First-principles data

Task: estimate the HSE06 on r2SCAN+rVV10 geometries result for the 180° domain wall on the (11$\bar{2}$0) plane in wurtzite LiI (armchair-type inversion domain boundary, (0001) biaxial strain +3%) (remark: not checked against measurements; small changes of the gap are unreliable).
Answer: calculated band gap (of a single domain, on the supercell's k-mesh) 5.17 eV, calculated band gap (with the walls, on the supercell's k-mesh) 5.15 eV, valence band maximum referenced to the monodomain VBM 0.02 eV and conduction band minimum relative to that of a single domain 0.00 eV

Q: What does r2SCAN+rVV10 give for a 5-layer stack of MoS2 in AbA BaB AcA CaC AcA stacking (stacking listed bottom to top, anions in uppercase) (remark: not checked against measurements)?
A: The calculated band gap is 1.10 eV.

Q: What does HSE06 on r2SCAN+rVV10 geometries give for wurtzite GaN with 16.7% B on the cation sublattice ((0001) film, equibiaxial strain -1%, one SQS realization, cell contents Ga$_{40}$B$_{8}$N$_{48}$) (remark: this method missed its lab check)?
A: The calculated band gap (counting any defect levels) is 3.66 eV.

Q: What does r2SCAN+rVV10 give for P42/nmc tetragonal Hf$_{0.5}$Zr$_{0.5}$O$_{2}$, La on 6.25% of cation sites, compensating O vacancies on 1.56% of O sites (epitaxially strained to the (001) plane of the polar phase at -1% biaxial strain, in its own lowest-energy orientation, single Hf$_{15}$Zr$_{15}$La$_{2}$O$_{63}$ SQS) (remark: not checked against measurements; the tetragonal cell is distorted, and is tetragonal only on average)?
A: The calculated band gap (counting any defect levels) is 4.43 eV.

Task: estimate the DFT-LDA result for Mg-doped antipolar orthorhombic Pbca ZrO$_{2}$ with 3.12% Mg on the cation sites and 1.56% charge-compensating O vacancies on the O sites (epitaxially strained to the (111) plane of the polar phase at -1% biaxial strain, in its own lowest-energy orientation, single Zr$_{31}$MgO$_{63}$ SQS) (remark: not checked against measurements).
Answer: calculated band gap (counting any defect levels) 3.65 eV

Task: estimate the r2SCAN+rVV10 result for the 180° domain wall on the (21$\bar{3}$0) plane in wurtzite AlN (IDB*, kink density 1 per 2.5 cells, wall displacement via kink migration, ε$_{xx}$ = ε$_{yy}$ = -1% with z along the polar axis) (remark: not checked against measurements; small changes of the gap are unreliable).
Answer: calculated band gap (of a single domain, on the supercell's k-mesh) 5.11 eV, calculated band gap (with the walls, on the supercell's k-mesh) 4.98 eV, valence band maximum referenced to the monodomain VBM 0.11 eV and conduction band minimum relative to that of a single domain -0.02 eV

Task: estimate the HSE06 on r2SCAN+rVV10 geometries result for polar orthorhombic (Pca21) ZrO2 with Ba on 3.12% of the cation sites and compensating vacancies on 1.56% of the O sites ((111) film at +1% biaxial strain, one quasi-random Zr31BaO63 cell, lowest unconstrained path found for polarization reversal in 32 formula units).
Answer: calculated band gap (at the transition state) 5.42 eV

Q: What does r²SCAN give for polar Pca2₁ ZrO$_{2}$ containing Sc on 6.25% of cation sites together with compensating O-site vacancies on 1.56% of O sites (epitaxially strained to the (111) plane of the polar phase at -3% biaxial strain, in its own lowest-energy orientation, single Zr$_{30}$Sc$_{2}$O$_{63}$ SQS) (remark: not checked against measurements)?
A: The calculated band gap (counting any defect levels) is 3.83 eV.

Q: What does HSE06 on r2SCAN+rVV10 geometries give for Sc-doped rutile TiO$_{2}$ with 1 Sc replacing Ti and 1 interstitial H per 8 formula units (relaxed to zero stress, lowest-energy configuration sampled, SG P1) (remark: not checked against measurements)?
A: The calculated band gap is 3.71 eV.

Task: estimate the HSE06 on r2SCAN+rVV10 geometries result for tetragonal P42/nmc ZrO$_{2}$ with Ge substituting 6.25% of the cations (epitaxially strained to the (001) plane of the polar phase at +3% biaxial strain, in its own lowest-energy orientation, single Zr$_{30}$Ge$_{2}$O$_{64}$ SQS) (remark: not checked against measurements; the tetragonal cell is distorted, and is tetragonal only on average).
Answer: calculated band gap (counting any defect levels) 5.61 eV

Task: estimate the HSE06 on r2SCAN+rVV10 geometries result for polar orthorhombic (Pca21) Hf0.5Zr0.5O2 ((101) film at +1% biaxial strain, one quasi-random Hf16Zr16O64 cell) (remark: not checked against measurements).
Answer: calculated band gap 5.69 eV

Q: What does DD-PBE0 on r2SCAN+rVV10 geometries give for rutile TiO2 ((100) film strained 50% of the way to the lattice of RuO2, space group Pnn2) (remark: not checked against measurements)?
A: The calculated band gap is 3.02 eV.

Task: estimate the r²SCAN result for monoclinic ZrO$_{2}$, space group P21/c (coherent with the (001) plane of the polar phase at +1% biaxial strain, in its own most stable orientation) (remark: not checked against measurements).
Answer: calculated band gap 4.15 eV

Task: estimate the r2SCAN+rVV10 result for tetragonal (P42/nmc) Hf0.25Zr0.75O2 (stress-free, one quasi-random Zr24Hf8O64 cell).
Answer: calculated band gap 4.70 eV

Q: What does HSE give for polar orthorhombic (Pca21) ZrO2 with Y on 12.5% of the cation sites and compensating vacancies on 3.12% of the O sites (stress-free, one quasi-random Zr28Y4O62 cell) (remark: not checked against measurements; a more distorted form of the stress-free polar phase is lower)?
A: The calculated band gap (counting any defect levels) is 5.06 eV.

Q: What does rev-vdW-DF2 give for a 5-layer stack of WSe2 in AbA BcB CbC BaB AcA stacking (stacking listed bottom to top, anions in uppercase) (remark: not checked against measurements)?
A: The calculated band gap is 1.03 eV.

Q: What does HSE06 on r2SCAN+rVV10 geometries give for Sb/N co-substituted TiO$_{2}$ (α-PbO$_{2}$ type, 8 f.u., 2 Sb replacing Ti and 2 N replacing O) (lowest arrangement found, stress-free, space group Pc) (remark: not checked against measurements; the α-PbO2-type cell's phonons weren't tested)?
A: The calculated band gap is 2.99 eV.

Task: estimate the HSE06 on r2SCAN+rVV10 geometries result for P42/nmc Hf$_{0.5}$Zr$_{0.5}$O$_{2}$ containing 6.25 cation% Al, compensating O vacancies on 1.56% and further uncompensated O vacancies on 3.12% of the O sites (stress-free, Hf$_{15}$Zr$_{15}$Al$_{2}$O$_{61}$ SQS supercell, one configuration) (remark: not checked against measurements).
Answer: calculated band gap (counting any defect levels) 2.03 eV

Task: estimate the GGA-PBEsol result for gadolinium-doped GaN, rocksalt phase, doping level 4.17% of cation sites (stress-free, Ga$_{46}$Gd$_{2}$N$_{48}$ SQS supercell, one configuration) (remark: the same calculation in HSE06 missed its lab check; 4f levels left out).
Answer: calculated band gap (counting any defect levels) 0.53 eV

Task: estimate the HSE result for wurtzite BeO with 8.33% Mg on the cation sublattice (stress-free, Be$_{44}$Mg$_{4}$O$_{48}$ SQS supercell, one configuration) (remark: this method missed its lab check).
Answer: calculated band gap (counting any defect levels) 8.83 eV

Task: estimate the HSE06 on r2SCAN+rVV10 geometries result for antipolar orthorhombic (Pbca) HfO2 with Si on 6.25% of the cation sites (clamped to the polar phase's (111) plane at +2% biaxial strain, in its own lowest orientation, one quasi-random Hf30Si2O64 cell) (remark: not checked against measurements).
Answer: calculated band gap (counting any defect levels) 5.53 eV

Q: What does r2SCAN+rVV10 give for wurtzite Al$_{0.75}$Sc$_{0.25}$N with 8.33% Ga on the cation sublattice ((0001) film, equibiaxial strain +2%, one SQS realization, cell contents Al$_{32}$Sc$_{12}$Ga$_{4}$N$_{48}$) (remark: the same calculation in HSE06 missed its lab check)?
A: The calculated band gap (counting any defect levels) is 3.52 eV.

Task: estimate the HSE06 on r2SCAN+rVV10 geometries result for Ruddlesden-Popper Sr2TiO4 with 1 K for Sr and 1 Ta for Ti in 4 formula units (lowest arrangement found, stress-free, space group Pmm2) (remark: not checked against measurements).
Answer: calculated band gap 3.42 eV

Task: estimate the HSE06 on r2SCAN+rVV10 geometries result for non-polar orthorhombic (Pbcn) Hf0.5Zr0.5O2 with Bi on 12.5% of the cation sites and compensating vacancies on 3.12% of the O sites (stress-free, one quasi-random Hf14Zr14Bi4O62 cell) (remark: not checked against measurements).
Answer: calculated band gap (counting any defect levels) 3.93 eV

Q: What does HSE06 on r2SCAN+rVV10 geometries give for zinc blende GaN with Mg on 25% of the cation sites and Nb on 12.5% of the cation sites (stress-free, one quasi-random Ga30Mg12Nb6N48 cell) (remark: this method missed its lab check)?
A: The calculated band gap (counting any defect levels) is 2.18 eV.

Task: estimate the DD-PBE0 on r2SCAN+rVV10 geometries result for rutile TiO$_{2}$ with 1 Ti replaced by Al and 1 O by F in a supercell of 8 formula units ((101) epilayer commensurately strained on IrO$_{2}$, most stable atomic arrangement identified, sp. gr. P1) (remark: not checked against measurements; for one orientation of the dopants).
Answer: calculated band gap 3.47 eV

Task: estimate the HSE06 on r2SCAN+rVV10 geometries result for polar orthorhombic (Pca21) Hf$_{0.5}$Zr$_{0.5}$O$_{2}$ with Lu on 6.25% of the cation sites and Ta on 6.25% of the cation sites (stress-free, one Hf$_{14}$Zr$_{14}$Lu$_{2}$Ta$_{2}$O$_{64}$ SQS, homogeneous ferroelectric reversal along the tetragonal-mediated path).
Answer: calculated band gap (at the transition state) 5.46 eV

Q: What does r²SCAN give for tetragonal P42/nmc ZrO$_{2}$ with Si substituting 6.25% of the cations (epitaxially strained to the (001) plane of the polar phase at -3% biaxial strain, in its own lowest-energy orientation, single Zr$_{30}$Si$_{2}$O$_{64}$ SQS) (remark: not checked against measurements; the tetragonal cell is distorted, and is tetragonal only on average)?
A: The calculated band gap (counting any defect levels) is 4.54 eV.

Task: estimate the HSE06 on r2SCAN+rVV10 geometries result for La/Cl co-substituted TiO$_{2}$ (α-PbO$_{2}$ type, 8 f.u., 2 La replacing Ti and 2 Cl replacing O) (relaxed to zero stress, lowest-energy configuration sampled, SG P21) (remark: not checked against measurements; the α-PbO2-type cell is partly reconstructed; the α-PbO2-type cell's phonons weren't tested).
Answer: calculated band gap 4.49 eV

Q: What does r²SCAN give for Ca-Hf co-doped h-BN-like GaN (12.5% Ca, 12.5% Hf of cation sites), constrained to be planar (stress-free, Ga$_{36}$Ca$_{6}$Hf$_{6}$N$_{48}$ SQS supercell, one configuration) (remark: the same calculation in HSE06 missed its lab check)?
A: The calculated band gap (counting any defect levels) is 1.48 eV.

Q: What does HSE06 on r2SCAN+rVV10 geometries give for Ce-doped polar orthorhombic ZrO$_{2}$ (Pca2₁) with Ce on 6.25% of cation sites ((111) film, equibiaxial strain 0%, one SQS realization, cell contents Zr$_{30}$Ce$_{2}$O$_{64}$) (remark: not checked against measurements)?
A: The calculated band gap (counting any defect levels) is 3.97 eV.

Q: What does r2SCAN+rVV10 give for Zr-doped zinc-blende AlN (12.5% of cation sites) with 4.17% compensating cation vacancies (stress-free, Al$_{40}$Zr$_{6}$N$_{48}$ SQS supercell, one configuration) (remark: the same calculation in HSE06 missed its lab check)?
A: The calculated band gap (counting any defect levels) is 2.10 eV.